Calculated properties

We ran WC on the (001) surface of TaNb2C3 [Immm] (19.0 Å film) and found that its work function φ is 3.90 eV.

We ran PET-MAD-S 1.6 (machine-learned potential) on monoclinic PtPdTe4(001) surface [#14] (film 13.3 angstroms in thickness) and found that its γ_surf is 0.17 J/m².

We ran GGA-PBEsol on Li-site Ni (6-fold site) in hexagonal Li3N [#191] (site fraction 1/24) and found that its cell parameter a is 3.573 Å, its lattice parameter c is 3.859 Å, its average nearest-neighbor distance at the 6-coordinate dopant site is 2.106 Å and its volume change per atom is -1.690 %.

When orthorhombic MnFePdNi(100) surface [#40] (film 8.6 angstroms in thickness) is calculated with GGA-PBE, the density of states within about 0.2 eV of the Fermi energy is 0.779 states/eV per atom, the electron spin polarization in an energy window around E_F is -51.02 % and the maximum site-projected spin moment is 3.762 μB.

When Si-site P (next to 2 C) in monoclinic GeSi3C3Sn [#8] (16.7% P substitution) is calculated with GGA-PBE, the density of states within about 0.4 eV of the Fermi energy is 0.141 states/eV per atom.

We ran GGA-PBE on In-site Zn in orthorhombic InGa3As4 [#38] (site fraction 1/4) and found that its substitution energy is 0.29 eV.

When a sheet of monoclinic Bi3SbTe6 [#8] (2-layer stack) is calculated with MACE-MPA-0+D3(BJ) (machine-learned potential), the energy of cleavage is 0.48 J/m².

When trigonal CdZnTe2(11-20) surface [#156] (film 4.4 angstroms in thickness) is calculated with PBE0@PBE, the theoretical bandgap energy is 3.90 eV.

We ran vdW-DF-cx on TaMoS2Se2 [P-6m2] (remark: doubtful) and found that its density of states within about 0.4 eV of the Fermi energy is 0.387 states/eV per atom.

When CuAl2-type FeSn2(101) surface (film 10.2 angstroms in thickness) is calculated with GGA-PBEsol (remark: not the ground state), the mean nearest-neighbour distance is 2.591 Å, the vertical distance between the film's topmost and bottommost nuclei is 8.877 Å and the smallest interatomic separation is 2.462 Å.

We ran r²SCAN on hexagonal HfZr(11-20) surface [#187] (film 7.9 angstroms in thickness) (remark: doubtful) and found that its density of states within about 0.2 eV of the Fermi energy is 0.692 states/eV per atom.

When tetragonal RuNiSi2(110) surface [#123] (film 8.2 angstroms in thickness) is calculated with RPBE, the work function φ is 4.47 eV.